DFT results

Calculations on B(Si)–C(N) in beta-silicon nitride (on the N site with 3 Si neighbours at a mean 1.73 Å, net spin 1 μB at charge +1 and 0 μB at charge 0) with HISS (remark: such values missed their lab check) yield a vertical optical emission energy, conduction band to defect, charge +1 before capture of 3.22 eV and a Franck-Condon photoionization energy for hole release from charge +1 of 3.40 eV.